Relaxed structures from a DFT study of Ti on Hf's site near the interface of monoclinic HfO2(001) on amorphous SiO2

They can include metastable forms and reference structures, such as a clean host or a free molecule. Learned potentials proposed many of the starting structures, and made any amorphous part.

A periodic cell (Hf49O178Si39Ti), relaxed in r2SCAN:
267
Lattice="11.4649 0 0 0.1224 11.5557 0 0 0 26.6217" pbc="T T T"
O 0.481 4.033 0.032
O 7.807 8.796 0.044
O 3.425 11.305 0.032
O 10.461 1.794 0.092
O 0.995 6.688 0.096
O 2.997 8.477 0.131
O 6.184 4.199 0.308
O 2.772 2.3 0.532
O 9.616 5.301 0.5
O 7.424 0.264 0.615
O 0.67 9.388 0.657
Hf 5.661 11.403 0.672
O 5.414 7.018 0.754
Hf 10.27 9.005 0.951
Hf 0.758 2.206 1.217
Ti 3.754 6.876 1.161
Hf 7.795 4.473 1.259
Hf 9.111 0.739 1.401
Hf 4.736 3.244 1.391
Hf 2.356 10.035 1.466
Hf 0.13 5.567 1.562
O 3.666 5.07 1.705
Hf 6.921 8.025 1.676
O 1.214 0.31 1.779
O 8.311 2.657 1.816
O 5.871 9.716 1.858
O 10.633 7.311 2.03
O 5.457 1.475 2.345
O 10.146 10.674 2.43
O 0.921 3.76 2.525
O 7.744 6.158 2.453
O 3.349 8.239 2.536
O 10.811 1.729 2.737
O 8.607 8.649 2.746
O 6.295 4.016 2.825
O 3.883 10.953 2.75
O 1.605 6.255 2.852
O 3.552 2.913 3.194
O 10.287 5.072 3.205
O 8.118 0.527 3.276
O 1.344 9.734 3.315
O 5.876 7.565 3.456
Hf 0.358 11.54 3.647
Hf 7.144 2.277 3.68
Hf 2.585 4.641 3.71
Hf 9.491 6.947 3.715
Hf 4.848 9.359 3.731
Hf 3.969 1.062 3.984
Hf 10.85 3.339 4.143
Hf 1.758 7.912 4.143
Hf 8.684 10.284 4.098
Hf 6.306 5.694 4.163
O 1.946 0.816 4.385
O 8.851 3.011 4.512
O 4.308 5.394 4.47
O 6.655 10.009 4.45
O 11.22 7.547 4.576
O 5.857 1.303 5.015
O 1.303 3.644 5.09
O 8.211 5.917 5.113
O 3.646 8.254 5.14
O 10.564 10.536 5.053
O 11.159 1.457 5.333
O 4.371 10.731 5.334
O 6.597 3.773 5.384
O 2.063 6.072 5.426
O 8.948 8.376 5.384
O 3.595 2.059 5.876
O 1.361 8.937 5.944
O 8.282 11.294 5.921
O 10.492 4.379 5.951
O 5.952 6.597 6.042
Hf 1.599 1.734 6.276
Hf 8.472 4.047 6.345
Hf 6.276 10.957 6.284
Hf 3.929 6.354 6.378
Hf 10.844 8.612 6.354
Hf 9.907 0.411 6.706
Hf 5.312 2.744 6.703
Hf 3.109 9.65 6.729
Hf 0.762 5.056 6.79
Hf 7.697 7.341 6.788
O 2.131 11.44 7.022
O 8.974 2.232 7.132
O 4.369 4.533 7.138
O 6.714 9.121 7.099
O 11.309 6.846 7.242
O 6.208 1.045 7.645
O 10.878 10.271 7.649
O 1.649 3.348 7.703
O 8.572 5.647 7.769
O 4.003 7.954 7.758
O 0.099 1.284 7.948
O 4.778 10.518 7.924
O 7.015 3.621 7.994
O 2.443 5.913 8.046
O 9.347 8.188 8.04
O 8.822 0.075 8.518
O 4.269 2.424 8.528
O 2.015 9.3 8.509
O 11.146 4.698 8.624
O 6.658 7.028 8.682
Hf 7.91 1.868 8.9
Hf 5.663 8.805 8.938
Hf 1.086 11.107 8.873
Hf 3.319 4.205 8.974
Hf 10.226 6.509 9.075
Hf 4.701 0.594 9.276
Hf 0.157 2.884 9.37
Hf 7.096 5.199 9.433
Hf 9.377 9.829 9.358
Hf 2.49 7.553 9.451
O 2.704 0.251 9.659
O 7.388 9.529 9.726
O 9.633 2.43 9.872
O 5.09 4.883 9.862
O 0.525 7.097 9.923
O 6.587 0.833 10.247
O 11.258 10.121 10.204
O 2.019 3.17 10.298
O 8.959 5.375 10.405
O 4.424 7.729 10.389
O 0.457 0.984 10.544
O 7.329 3.288 10.535
O 5.131 10.228 10.509
O 2.826 5.595 10.642
O 9.684 7.912 10.734
O 4.314 1.616 11.066
O 2.106 8.836 11.11
O 8.964 10.951 11.138
O 11.249 3.862 11.262
Hf 2.311 1.204 11.523
O 6.709 6.111 11.522
Hf 9.21 3.621 11.592
Hf 4.704 5.913 11.633
Hf 7.054 10.453 11.602
Hf 0.111 8.247 11.712
Hf 6.126 2.19 11.791
Hf 10.749 11.531 11.831
Hf 3.85 9.46 11.897
Hf 1.548 4.586 12.034
Hf 8.407 7.023 12.376
O 7.522 8.754 12.374
O 3.024 11.14 12.351
O 5.002 3.847 12.494
O 1.458 6.876 12.577
O 11.001 9.831 12.713
O 9.635 1.649 12.799
O 2.531 2.883 12.841
O 7.203 0.662 12.878
O 7.602 3.068 13.048
O 4.005 7.709 13.005
O 0.694 0.66 13.143
O 9.35 4.93 13.097
O 5.453 10.495 13.089
O 10.479 7.068 13.176
O 3.283 5.388 13.281
Si 3.987 3.089 13.543
O 4.768 1.583 13.606
Si 8.243 1.7 13.646
Si 2.713 6.882 13.595
O 0.475 4.777 13.664
Si 10.585 5.581 13.942
Si 5.023 0.036 14.242
O 1.598 9.829 14.266
O 8.061 6.926 14.359
Si 0.83 11.296 14.463
O 10.783 11.037 15.047
O 3.857 3.493 15.058
O 2.295 7.406 15.075
O 3.922 11.022 15.093
O 8.194 1.677 15.271
O 6.132 0.241 15.389
O 10.401 5.394 15.544
Si 1.595 8.8 15.534
O 8.939 9.128 15.54
O 1.52 0.422 15.714
Si 8.206 7.676 15.76
O 11.504 8.641 15.927
Si 10.337 9.783 15.987
Si 6.879 1.388 16.23
Si 2.892 11.124 16.316
O 5.983 2.743 16.423
O 6.745 7.878 16.401
Si 4.587 3.584 16.481
O 4.755 5.167 16.749
O 2.414 9.604 16.695
O 9.003 6.908 16.979
Si 10.232 5.867 17.077
O 3.523 2.982 17.528
O 10.232 10.336 17.486
O 3.411 0.327 17.579
O 0.117 6.601 17.587
O 4.54 7.723 17.626
O 7.197 0.792 17.699
Si 6.049 8.336 17.767
Si 4.17 6.16 17.894
O 6.283 9.924 17.864
O 2.589 5.995 18.082
O 10 4.691 18.215
Si 3.077 1.699 18.386
O 1.503 1.712 18.72
Si 7.022 11.091 18.709
Si 1.187 6.38 18.767
Si 10.059 10.587 19.057
O 4.932 5.677 19.236
O 6.608 7.716 19.175
O 8.46 10.682 19.356
O 10.734 0.376 19.452
O 1.352 7.723 19.633
O 3.986 1.748 19.706
Si 10.694 4.388 19.683
O 0.64 5.191 19.72
Si 0.376 1.472 19.864
O 10.746 9.377 19.895
O 5.959 11.406 19.883
O 11.008 2.842 19.998
Si 6.095 6.45 20.037
O 7.338 5.47 20.3
O 1.81 10.143 20.448
Si 0.725 8.926 20.485
Si 4.821 0.796 20.7
O 9.763 4.878 20.918
O 1.17 1.005 21.224
Si 8.291 5.041 21.533
O 5.406 6.835 21.469
O 5.818 1.713 21.569
Si 2.195 11.241 21.59
O 3.799 11.549 21.555
O 5.161 4.206 21.951
O 0.539 8.491 22.039
O 7.706 3.628 22.137
Si 6.207 3.038 22.376
Si 4.99 5.705 22.549
O 8.245 6.227 22.658
O 1.755 10.586 23.03
O 3.5 5.816 23.124
Si 0.835 9.276 23.422
O 5.958 5.82 23.837
O 6.006 2.607 23.931
Si 7.344 6.624 23.967
O 10.919 9.709 24.114
O 7.001 8.179 24.198
O 10.17 0.607 24.306
O 11.158 2.955 24.398
O 1.65 4.638 24.357
O 8.339 10.316 24.449
O 1.582 8.265 24.451
O 3.505 1.544 24.6
Si 3.138 5.173 24.565
O 10.661 5.494 24.735
Si 9.849 10.681 24.824
Si 4.782 2.522 24.955
O 4.112 4.005 25.104
Si 0.251 4.325 25.057
Si 11.065 1.575 25.196
Si 7.231 9.417 25.248
O 8.107 6.043 25.271
O 3.187 6.392 25.647
O 5.935 10.291 25.636
O 1.117 1.089 25.667
Si 9.645 6.234 25.759
Si 1.987 7.589 25.842
Si 2.748 1.113 25.98
O 10.045 7.749 25.994
O 5.205 1.877 26.392
O 9.935 10.751 26.444

A periodic cell (Hf49O178Si39Ti), relaxed in r2SCAN:
267
Lattice="11.4649 0 0 0.1224 11.5557 0 0 0 26.6217" pbc="T T T"
O 10.494 1.823 0.095
O 0.523 4.045 0.051
O 1.069 6.668 0.124
O 7.933 8.851 0.122
O 3.447 11.286 0.079
O 2.91 8.504 0.155
O 6.158 4.207 0.3
O 2.789 2.283 0.515
O 9.65 5.298 0.529
O 0.628 9.275 0.506
O 7.457 0.251 0.623
O 5.434 7.056 0.717
Hf 5.68 11.42 0.701
Ti 3.711 6.771 0.853
Hf 10.018 9.011 0.97
Hf 0.784 2.217 1.222
Hf 7.778 4.496 1.239
Hf 9.13 0.783 1.401
Hf 4.726 3.245 1.382
Hf 0.145 5.575 1.576
Hf 2.425 10.049 1.558
O 3.658 5.054 1.733
Hf 6.846 8.012 1.7
O 1.198 0.292 1.768
O 8.31 2.685 1.802
O 5.866 9.735 1.892
O 10.623 7.351 1.994
O 5.467 1.476 2.351
O 7.739 6.173 2.446
O 10.135 10.684 2.399
O 0.927 3.763 2.537
O 3.306 8.337 2.594
O 10.817 1.742 2.736
O 8.609 8.67 2.72
O 6.3 4.028 2.819
O 3.87 10.977 2.765
O 1.592 6.266 2.876
O 3.552 2.909 3.195
O 10.308 5.106 3.224
O 8.141 0.559 3.28
O 1.257 9.734 3.271
O 5.894 7.585 3.487
Hf 0.227 0.002 3.646
Hf 7.153 2.302 3.683
Hf 2.615 4.668 3.696
Hf 9.509 6.967 3.711
Hf 4.828 9.355 3.751
Hf 3.976 1.086 4.004
Hf 1.79 7.93 4.13
Hf 8.673 10.307 4.102
Hf 10.869 3.36 4.15
Hf 6.318 5.694 4.173
O 1.946 0.814 4.388
O 8.862 3.037 4.505
O 4.327 5.398 4.489
O 6.66 10.03 4.458
O 11.227 7.571 4.564
O 5.867 1.324 5.02
O 10.556 10.562 5.044
O 1.319 3.662 5.095
O 8.226 5.935 5.11
O 3.665 8.258 5.178
O 11.164 1.479 5.337
O 4.372 10.743 5.34
O 6.608 3.789 5.385
O 2.079 6.096 5.431
O 8.953 8.397 5.375
O 3.601 2.072 5.882
O 1.37 8.983 5.919
O 8.284 11.312 5.924
O 10.505 4.391 5.957
O 5.967 6.602 6.054
Hf 1.601 1.751 6.28
Hf 8.487 4.064 6.346
Hf 10.86 8.629 6.342
Hf 6.281 10.968 6.29
Hf 3.94 6.367 6.391
Hf 9.913 0.427 6.707
Hf 5.323 2.758 6.712
Hf 3.113 9.664 6.745
Hf 0.781 5.072 6.788
Hf 7.71 7.356 6.788
O 2.146 11.461 7.034
O 8.98 2.247 7.132
O 4.381 4.543 7.149
O 6.721 9.133 7.102
O 11.324 6.865 7.236
O 10.888 10.287 7.642
O 6.216 1.058 7.65
O 1.661 3.361 7.708
O 8.584 5.662 7.768
O 4.011 7.965 7.778
O 4.787 10.529 7.931
O 0.105 1.301 7.95
O 7.025 3.635 7.996
O 9.359 8.202 8.036
O 2.453 5.924 8.05
O 8.831 0.09 8.518
O 4.278 2.434 8.535
O 2.012 9.309 8.508
O 11.162 4.715 8.625
O 6.673 7.041 8.688
Hf 7.919 1.882 8.904
Hf 5.674 8.815 8.945
Hf 1.093 11.124 8.877
Hf 3.33 4.216 8.98
Hf 10.238 6.524 9.073
Hf 4.71 0.604 9.284
Hf 0.167 2.901 9.373
Hf 7.109 5.213 9.437
Hf 9.387 9.842 9.356
Hf 2.502 7.565 9.459
O 2.713 0.257 9.67
O 7.4 9.541 9.73
O 9.643 2.445 9.873
O 5.103 4.896 9.867
O 0.535 7.112 9.923
O 6.597 0.846 10.25
O 11.267 10.135 10.204
O 2.03 3.18 10.305
O 8.972 5.386 10.404
O 4.438 7.739 10.4
O 0.467 0.999 10.547
O 7.339 3.299 10.539
O 5.142 10.238 10.514
O 2.837 5.607 10.643
O 9.695 7.924 10.735
O 4.324 1.623 11.074
O 2.117 8.851 11.112
O 8.973 10.967 11.136
O 11.26 3.874 11.265
Hf 2.321 1.213 11.532
O 6.723 6.123 11.529
Hf 9.221 3.634 11.596
Hf 4.716 5.925 11.637
Hf 7.066 10.466 11.605
Hf 0.12 8.26 11.714
Hf 6.138 2.2 11.796
Hf 10.757 11.544 11.832
Hf 3.861 9.473 11.905
Hf 1.562 4.596 12.038
Hf 8.42 7.038 12.386
O 7.539 8.769 12.381
O 3.034 11.151 12.362
O 5.013 3.854 12.494
O 1.469 6.886 12.573
O 11.005 9.844 12.714
O 9.645 1.662 12.802
O 7.215 0.674 12.881
O 2.543 2.892 12.852
O 4.013 7.724 13.014
O 0.7 0.664 13.149
O 7.613 3.08 13.054
O 9.363 4.943 13.101
O 5.466 10.507 13.089
O 10.492 7.08 13.18
O 3.295 5.401 13.277
Si 4.002 3.099 13.549
O 4.777 1.591 13.619
Si 2.72 6.892 13.596
Si 8.254 1.711 13.651
O 0.488 4.79 13.667
Si 10.599 5.593 13.948
Si 5.035 0.04 14.249
O 1.6 9.825 14.267
O 8.082 6.943 14.369
Si 0.837 11.296 14.467
O 3.893 3.532 15.058
O 2.295 7.403 15.076
O 3.938 11.008 15.094
O 10.794 11.042 15.064
O 8.205 1.681 15.275
O 6.145 0.241 15.394
Si 1.594 8.796 15.535
O 10.416 5.403 15.55
O 8.939 9.149 15.561
O 1.538 0.42 15.71
Si 8.225 7.687 15.775
O 11.504 8.637 15.927
Si 10.345 9.788 16.004
Si 6.894 1.384 16.238
Si 2.903 11.114 16.314
O 5.996 2.735 16.436
O 6.763 7.859 16.424
Si 4.604 3.584 16.493
O 2.417 9.597 16.695
O 4.788 5.157 16.798
O 9.04 6.931 16.989
Si 10.261 5.88 17.085
O 3.52 2.966 17.508
O 10.26 10.326 17.511
O 3.421 0.312 17.58
O 0.159 6.598 17.586
O 7.218 0.784 17.704
O 4.565 7.718 17.658
Si 6.074 8.329 17.79
Si 4.201 6.155 17.937
O 6.309 9.917 17.869
O 2.621 5.986 18.118
O 10.017 4.713 18.231
Si 3.078 1.688 18.375
O 1.502 1.7 18.703
Si 7.038 11.087 18.718
Si 1.214 6.385 18.783
Si 10.075 10.583 19.081
O 6.639 7.721 19.201
O 4.964 5.685 19.283
O 8.474 10.677 19.37
O 10.738 0.381 19.471
O 1.373 7.736 19.637
O 3.983 1.744 19.695
Si 10.714 4.401 19.696
O 0.657 5.204 19.737
Si 0.386 1.478 19.861
O 10.768 9.384 19.932
O 5.961 11.4 19.881
O 11.023 2.851 19.99
Si 6.132 6.46 20.076
O 7.378 5.485 20.341
Si 0.755 8.931 20.506
O 1.831 10.155 20.462
Si 4.83 0.805 20.691
O 9.794 4.879 20.944
O 1.189 1.026 21.22
O 5.842 1.743 21.516
O 5.459 6.847 21.513
O 3.691 0.015 21.569
Si 8.328 5.04 21.571
Si 2.207 11.262 21.601
O 5.199 4.217 22.009
O 0.596 8.483 22.061
O 7.739 3.624 22.163
Si 6.24 3.027 22.385
Si 5.03 5.722 22.596
O 8.297 6.213 22.714
O 1.736 10.623 23.038
O 3.549 5.871 23.172
Si 0.79 9.328 23.428
O 6.059 2.494 23.913
O 6.005 5.829 23.883
Si 7.393 6.613 24.017
O 10.81 9.785 23.971
O 10.148 0.679 24.318
O 7.096 8.173 24.277
O 11.257 2.97 24.403
O 1.7 4.708 24.386
O 8.3 10.399 24.5
O 3.547 1.417 24.601
Si 3.213 5.166 24.597
O 1.406 8.407 24.608
O 10.681 5.475 24.749
Si 9.831 10.746 24.803
Si 4.813 2.425 24.916
O 4.13 3.883 24.961
Si 0.318 4.349 25.073
Si 11.102 1.598 25.199
O 8.134 6.026 25.337
Si 7.275 9.427 25.307
O 1.134 1.051 25.666
O 5.946 10.223 25.72
O 3.463 6.181 25.797
Si 9.686 6.215 25.781
Si 2.763 1.07 25.984
O 10.11 7.737 25.983
Si 1.408 8.147 26.205
O 5.232 1.849 26.389
O 9.996 10.757 26.422

A periodic cell (Hf49O178Si39Ti), relaxed in r2SCAN:
267
Lattice="11.4649 0 0 0.1224 11.5557 0 0 0 26.6217" pbc="T T T"
O 3.476 11.356 0.042
O 10.443 1.823 0.057
Ti 4.648 5.691 0.068
O 1.048 6.664 0.059
O 2.946 8.697 0.137
O 7.936 8.921 0.148
O 6.005 4.309 0.219
O 5.794 6.978 0.422
O 2.766 2.294 0.54
O 9.62 5.251 0.526
O 0.6 9.218 0.468
O 7.389 0.267 0.604
Hf 5.618 11.335 0.667
Hf 10.056 8.99 0.941
Hf 0.729 2.212 1.201
Hf 7.746 4.52 1.183
Hf 9.079 0.765 1.359
Hf 4.672 3.058 1.483
O 3.787 4.947 1.497
Hf 0.211 5.607 1.53
Hf 2.392 10.029 1.534
O 1.156 0.311 1.742
O 8.246 2.713 1.724
Hf 6.865 8.012 1.703
O 5.82 9.69 1.857
O 10.628 7.322 1.979
O 5.468 1.402 2.399
O 7.737 6.112 2.449
O 10.07 10.681 2.371
O 0.943 3.751 2.509
O 10.763 1.757 2.704
O 3.195 8.512 2.73
O 8.608 8.624 2.723
O 3.878 11.009 2.72
O 6.262 3.995 2.758
O 1.616 6.232 2.884
O 3.515 2.876 3.202
O 10.329 5.094 3.208
O 1.108 9.721 3.229
O 8.123 0.569 3.263
O 5.831 7.538 3.415
Hf 0.31 11.544 3.612
Hf 7.131 2.289 3.68
Hf 2.551 4.65 3.739
Hf 9.519 6.931 3.702
Hf 4.775 9.332 3.722
Hf 3.948 1.027 4.034
Hf 10.844 3.356 4.122
Hf 1.775 7.948 4.112
Hf 8.649 10.294 4.081
Hf 6.289 5.671 4.152
O 1.914 0.779 4.39
O 6.644 10.012 4.436
O 8.84 3.045 4.472
O 4.301 5.361 4.454
O 11.21 7.546 4.566
O 5.85 1.314 5.03
O 10.521 10.557 5.032
O 1.297 3.65 5.087
O 8.205 5.919 5.096
O 3.666 8.223 5.213
O 11.136 1.475 5.324
O 4.343 10.73 5.321
O 6.584 3.774 5.356
O 2.064 6.067 5.432
O 8.938 8.384 5.373
O 3.572 2.053 5.889
O 10.485 4.377 5.947
O 1.354 8.991 5.899
O 8.26 11.303 5.908
O 5.949 6.587 6.021
Hf 1.57 1.723 6.276
Hf 8.468 4.055 6.328
Hf 10.841 8.618 6.328
Hf 6.268 10.945 6.271
Hf 3.922 6.356 6.381
Hf 9.893 0.412 6.688
Hf 5.303 2.739 6.705
Hf 3.098 9.639 6.747
Hf 0.755 5.061 6.79
Hf 7.695 7.34 6.77
O 2.133 11.444 7.035
O 8.952 2.231 7.108
O 4.366 4.525 7.137
O 6.703 9.114 7.09
O 11.313 6.859 7.235
O 6.198 1.036 7.644
O 10.871 10.274 7.633
O 1.637 3.344 7.7
O 8.569 5.645 7.755
O 3.994 7.94 7.79
O 0.085 1.283 7.94
O 4.771 10.508 7.919
O 7.004 3.622 7.977
O 2.436 5.906 8.047
O 9.34 8.187 8.03
O 8.814 0.076 8.505
O 4.265 2.417 8.53
O 1.99 9.286 8.501
O 11.142 4.703 8.62
O 6.655 7.022 8.671
Hf 7.901 1.866 8.887
Hf 5.662 8.797 8.937
Hf 1.077 11.107 8.868
Hf 3.316 4.2 8.971
Hf 10.223 6.514 9.067
Hf 4.698 0.585 9.274
Hf 9.374 9.83 9.344
Hf 0.154 2.886 9.364
Hf 7.092 5.197 9.423
Hf 2.49 7.544 9.457
O 2.7 0.237 9.663
O 7.388 9.524 9.72
O 9.627 2.434 9.855
O 5.087 4.881 9.858
O 0.522 7.091 9.923
O 6.586 0.829 10.241
O 11.253 10.117 10.197
O 2.018 3.165 10.297
O 8.956 5.373 10.395
O 4.429 7.724 10.399
O 0.454 0.983 10.539
O 7.323 3.285 10.524
O 5.131 10.223 10.506
O 2.824 5.592 10.641
O 9.683 7.909 10.729
O 4.312 1.608 11.065
O 2.107 8.834 11.108
O 8.964 10.95 11.129
O 11.248 3.858 11.256
Hf 2.31 1.197 11.522
O 6.71 6.107 11.518
Hf 9.209 3.619 11.581
Hf 4.705 5.91 11.631
Hf 7.056 10.449 11.596
Hf 0.11 8.242 11.711
Hf 6.126 2.185 11.785
Hf 10.749 11.524 11.827
Hf 3.852 9.456 11.899
Hf 1.55 4.579 12.032
Hf 8.41 7.02 12.37
O 7.526 8.751 12.37
O 3.027 11.136 12.355
O 5.003 3.84 12.49
O 1.46 6.874 12.578
O 11 9.827 12.713
O 9.637 1.645 12.789
O 2.535 2.877 12.844
O 7.205 0.658 12.873
O 7.604 3.063 13.039
O 4.007 7.706 13.008
O 0.694 0.652 13.143
O 9.351 4.924 13.091
O 5.458 10.492 13.085
O 10.482 7.06 13.171
O 3.284 5.383 13.278
Si 3.992 3.084 13.544
O 4.772 1.578 13.61
Si 8.246 1.696 13.638
Si 2.715 6.877 13.595
O 0.475 4.77 13.66
Si 10.585 5.573 13.94
Si 5.033 0.029 14.241
O 1.604 9.821 14.267
O 8.078 6.923 14.357
Si 0.841 11.291 14.465
O 3.875 3.5 15.059
O 2.302 7.398 15.077
O 3.938 11.005 15.094
O 10.8 11.034 15.067
O 8.203 1.67 15.264
O 6.143 0.232 15.388
O 10.405 5.383 15.544
Si 1.603 8.792 15.535
O 8.954 9.132 15.534
O 1.541 0.42 15.708
Si 8.229 7.678 15.755
O 11.514 8.629 15.93
Si 10.351 9.775 15.998
Si 6.893 1.378 16.228
Si 2.906 11.116 16.316
O 5.999 2.733 16.421
O 6.766 7.879 16.394
Si 4.606 3.578 16.483
O 2.423 9.598 16.696
O 4.782 5.157 16.769
O 9.036 6.921 16.976
Si 10.256 5.867 17.078
O 3.545 2.97 17.53
O 10.243 10.301 17.508
O 3.428 0.317 17.581
O 0.162 6.574 17.573
O 7.212 0.783 17.698
O 4.58 7.713 17.657
Si 6.09 8.325 17.772
Si 4.21 6.149 17.921
O 6.309 9.913 17.887
O 2.631 5.987 18.121
O 10.01 4.708 18.235
Si 3.095 1.689 18.389
O 1.52 1.707 18.715
Si 7.042 11.091 18.721
Si 1.214 6.373 18.774
Si 10.077 10.573 19.076
O 6.691 7.687 19.155
O 4.99 5.666 19.256
O 10.756 0.367 19.447
O 8.478 10.687 19.374
O 1.357 7.723 19.631
O 4 1.739 19.714
Si 10.718 4.388 19.693
O 0.664 5.185 19.726
Si 0.392 1.468 19.859
O 10.757 9.374 19.937
O 5.977 11.411 19.895
O 11.019 2.836 19.985
Si 6.175 6.434 20.032
O 7.402 5.44 20.314
Si 0.743 8.914 20.511
O 1.819 10.138 20.459
Si 4.824 0.784 20.714
O 9.811 4.867 20.955
O 1.184 1.01 21.221
O 5.509 6.852 21.468
O 5.809 1.696 21.608
Si 8.332 4.994 21.559
Si 2.193 11.239 21.603
O 3.801 11.541 21.568
O 5.266 4.226 21.947
O 7.765 3.563 22.142
O 0.596 8.462 22.063
Si 6.251 3.018 22.388
Si 5.029 5.723 22.516
O 8.233 6.149 22.718
O 3.487 5.775 22.942
O 1.728 10.604 23.04
Si 0.805 9.289 23.445
O 5.9 5.884 23.887
O 6.022 2.638 23.956
Si 7.356 6.576 24.026
O 10.822 9.74 23.993
O 10.155 0.645 24.279
O 1.612 4.684 24.253
O 7.142 8.137 24.304
O 11.199 2.955 24.363
Si 3.084 5.235 24.409
O 8.303 10.382 24.479
O 3.503 1.581 24.607
O 1.443 8.362 24.593
O 10.62 5.455 24.723
Si 9.836 10.72 24.79
Si 4.782 2.545 24.962
Si 0.263 4.333 25.029
O 4.094 4.055 25.053
Si 11.069 1.589 25.173
O 8.072 5.902 25.329
Si 7.291 9.417 25.312
O 3.401 6.352 25.505
O 1.115 1.086 25.656
O 5.937 10.201 25.675
Si 9.63 6.168 25.777
Si 2.74 1.119 25.978
O 9.987 7.695 25.974
Si 1.549 8.131 26.212
O 5.227 1.907 26.4
O 9.983 10.767 26.41
O 0.521 4.037 26.616
